{"formula": "K2CAs2", "sg": "No. 12", "xc": "r2SCAN+D3(BJ)", "orientationally averaged effective hole mass (harmonic average) [m₀]": 1.145}